Calculated properties

Within hybrid DFT (HSE06), Pt4AgTi4Cu in Pmm2 (remark: doubtful: the cell and its end members may not have kept one structure) is found to have a formation energy referenced to the Pmmm phases of Pt4AgCu5 and Pt4AgTi5 of -48.77 meV/atom.